Calculated properties

Compound, System, Functional, Remark, Result
α-cristobalite SiO2(101) with 4.9 Si-H per nm², "etch step (*O)3SiH + HF(g) + HF(g) → (*O)3SiF + HF(g) + H2(g) (HF replacing H, with a second HF as the proton's relay), periodic slab with a lateral area of 1.63 nm²", r²SCAN+rVV10, -, "position of the slab's highest occupied electronic level after the step and loss of any gaseous product (vacuum level set to zero) -8.30 eV; E_LUMO − E_vac of the slab (after the step, any gaseous product desorbed) -0.94 eV; change in outward dipole moment per cell after the reaction step and removal of any gaseous product, relative to the surface before the step -0.15 e Å"
H-terminated Si(111) (one H per surface Si atom), "etch step (*Si)GeH2(OH) → *SiH + GeH(OH)(g) (GeH(OH) leaving), periodic slab with a lateral area of 1.15 nm²", r²SCAN+rVV10, "its k-points omit Γ, so the gap may be too wide", vacuum-aligned HOMO level of the starting slab -5.33 eV; pre-reaction lowest unoccupied energy level of the slab with respect to vacuum -3.90 eV; position of the slab's highest occupied electronic level after the step and loss of any gaseous product (vacuum level set to zero) -5.05 eV
"β-Si3N4(0001) with 6.0 NH2 and 6.0 NH per nm², after replacing 6.0 NH2 per nm² by Cl", 1.50 nm² cell, r²SCAN+rVV10, -, valence band maximum of the slab relative to vacuum -6.45 eV; absolute conduction band edge energy of the slab (vacuum scale) -1.81 eV
a-HfO2 with an OH site density of 6.7 sites/nm², "full inhibitor layer of hexamethyldisilazane (bound by SiMe3(NHSiMe3) + H* → SiC3H9* + SiC3H11N), lateral cell area 1.19 nm², 2.5 molecules per square nanometre", r²SCAN+rVV10, one patch of a glass that a learned potential made; this layer may not form, "highest occupied level of the slab relative to vacuum -5.53 eV; lowest unoccupied state of the slab, referenced to vacuum -1.16 eV"